PBE+D4 predicts that trigonal Cs3Sb2Cl9 (P-3m1) has a formation energy of -1.6 eV per atom. DFT (PBEsol) predicts that ordered In0.5Ga0.5P0.25As0.75 (R3m) has a formation energy of -0.2 eV per atom.